{"formula": "intermetallic Pr₂Pd₂In(110)", "sg": "P4/mbm", "case": "top layer half a plane of Pr, then 2 In and, on the other side, top layer half a plane of Pr, then Pd", "xc": "r2SCAN meta-GGA", "mean specific surface energy [J/m2]": 1.18, "half the trace of the mean surface stress tensor (tensile positive) [N/m]": 0.8}
{"formula": "AgGaGeSe4", "sg": "I-4", "case": "(001) surface, ending in half a plane of Ge over 2 Se", "xc": "r²SCAN+rVV10", "mean specific surface energy [J/m2]": 0.62, "position of filled surface states above the valence band edge [eV]": 0.15, "unoccupied surface-state depth (E_c − E_ss) [eV]": 0.35, "half the trace of the mean surface stress tensor (tensile positive) [N/m]": 0.9}
{"formula": "Sr₂InTaO₆ (strontium indium tantalum oxide)", "sg": "C2/m", "case": "hole trapped by its own lattice distortion", "xc": "r2SCAN meta-GGA", "energy gain of the trapped state over the delocalized state [eV]": 0.60, "level energy relative to the VBM (E − E_VBM) [eV]": 1.88, "lattice distortion energy [eV]": 1.28}
{"formula": "Mg3Mn2Al18", "sg": "Fd-3m", "case": "(111) surface, ending in 3 Al over 3 Al and 6 Al", "xc": "r2SCAN meta-GGA", "electron work function [eV]": 4.32}